Calculated properties

interstitial H near the interface of monoclinic HfO2(001) on amorphous SiO2, 6.3 Å into the amorphous SiO2 from interface 1, bonded to 1 O at charge +1, bonded to 1 Si at charge -1; HSE06 (remark: one site in one model; a metastable level; its depth differs with its charge; this method missed its lab check; includes rebonding); VBM-referenced vertical level of monoclinic HfO2, charge -1 to 0 0.72 eV; Franck-Condon shift in the final state of the -1 → 0 charge transition 2.58 eV; mass-weighted distortion ΔQ (0/-1) 8.6 amu^½ Å